Simulation summary

crystal & space group & case & functional & remark & result \\
\hline
ZnPbHgSnS4 & Pmm2, No. 25 & - & HSE12 & - & computed electronic band gap 0.41 eV \\
ZnIn2 & I4/mcm, No. 140 & - & hybrid DFT (HSE06) & - & mean atomic volume 22.6 A^3/atom \\
NaLiAg2HfS4 & P-42m, No. 111 & +2% (001) biaxial strain, out-of-plane dimension fixed & DFT (r2SCAN) & - & ⟨dNN⟩ 2.519 Å; minimum first-shell coordination distance d_min of Hf 2.397 Å; maximum first-shell bond length around hafnium 2.397 Å \\
Sr2BiCl & R-3m & - & AM05 & - & elastic constant C13 18.39 GPa; elastic constant C33 24.32 GPa; elastic constant C44 17.45 GPa; νH 0.276; vL (polycrystal) 2.916 km/s; polycrystalline shear wave velocity 1.622 km/s \\
Sc3Au2Zn & P4/mmm, No. 123 & - & hybrid DFT (HSE06) & - & softest optical mode frequency at q = 0 (negative if unstable) 57.01 cm⁻¹ \\
GaAl3P2Sb2 & R3m, No. 160 & - & DFT (r2SCAN) & - & mean atomic volume 24.7 A^3/atom \\
ScHf3O2S2 & P3m1, No. 156 & - & r2SCAN+SOC & - & DOS within ~0.2 eV of EF 0.559 states/eV per atom \\
Sc4La3GaO12 & P-1, No. 2 & - & DFT-PBEsol & - & polycrystalline shear wave velocity 3.021 km/s; ΘD (elastic) 424.2 K \\
Al3Zn2Sn & P4/mmm, No. 123 & - & DFT-PBEsol & - & E_f 0.10 eV/atom \\
Sc2HfVO & P4/mmm, No. 123 & lattice parameters set to Sc2HfNbO values & hybrid DFT (HSE06) & - & computed electronic band gap 0.00 eV \\
Li2Tl2STe3 & C2, No. 5 & -0.5% biaxial strain parallel to (001) & DFT-PBEsol & - & softest optical mode frequency at q = 0 (negative if unstable) 35.02 cm⁻¹ \\
MoPtAl2 & P4/mmm, No. 123 & -1% biaxial strain parallel to (001) & rSCAN & - & mean atomic volume 14.6 A^3/atom \\
Mg3CdCu2 & P4/mmm & - & hybrid DFT (HSE06) & doubtful: it relaxed to a cell whose proportions differ from the given one's by over 8% & E_f -0.11 eV/atom \\
In3Ga5P2As6 & R3m & +1.2% shear strain between [1-100] and [0001] & DFT-PBEsol & - & energy relative to the unstrained structure 0.329 meV/atom; τ_shear 0.367 GPa \\
BaNi3 & R-3m, No. 166 & [0001] axis strained uniaxially by -1% & OFR2 & - & DOS within ~0.2 eV of EF 0.864 states/eV per atom; mean magnitude of the group velocity on the Fermi surface 2.925 10⁵ m/s; energy relative to the unstrained structure 1.015 meV/atom; uniaxial stress (+ tensile, − compressive) -1.297 GPa \\
Au3Cu2Ag & C2/m, No. 12 & - & AM05 & - & DOS within ~0.4 eV of EF 0.269 states/eV per atom \\
BaTeWO6 & P3, No. 143 & - & DFT-PBEsol & - & static εr 30.8 \\
MoIr5 & Cmmm, No. 65 & under 8 GPa pressure & DFT-PBEsol & without LO-TO splitting & maximum zone-center phonon frequency (no LO-TO splitting) 241 cm⁻¹ \\
HgZn7Se8 & P3m1 & - & Stillinger-Weber (force field) & - & elastic constant C44 22.71 GPa; νH 0.316; vL (polycrystal) 4.104 km/s; polycrystalline shear wave velocity 2.129 km/s; ΘD (elastic) 248.0 K \\
chalcopyrite MgSnP2 & - & - & LAK & - & computed electronic band gap 2.20 eV \\
TlSbF6 & R-3m, No. 166 & +3% [1-100]/[11-20] shear strain & DFT (r2SCAN) & without LO-TO splitting & maximum zone-center phonon frequency (no LO-TO splitting) 631 cm⁻¹ \\
AgHg2GaS4 & I-42m, No. 121 & -1% biaxial strain parallel to (001) & DFT (LDA) & - & softest optical mode frequency at q = 0 (negative if unstable) 27.39 cm⁻¹ \\
Al3PN2 & P3m1, No. 156 & - & hybrid DFT (HSE06) & - & computed electronic band gap 0.00 eV \\
RbAlC2O6 & R-3, No. 148 & - & DFT (r2SCAN) & without LO-TO splitting & maximum zone-center phonon frequency (no LO-TO splitting) 1454 cm⁻¹ \\